formula & case & functional & r_min(W-W) within the cluster [Å] & d_min(C_surf) [Å] & sum of the Bader charges of the cluster atoms [e] & net Hirshfeld spin moment of the cluster [μ_B] & adhesion energy of the cluster to the support, without cluster relaxation energy (positive = attractive) [eV] \\
\hline
W_5 cluster on graphene & lowest-energy 3D or upright configuration & r²SCAN+rVV10 & 2.33 & 2.34 & 1.26 & 0.9 & 2.83 \\